Simulation summary

optB88-vdW predicts that Ca2LaTaO6 (R-3, rhombohedral) (ε_biax = -1.6% in the (0001) plane) has a theoretical direct gap Eg,dir of 4.307 eV.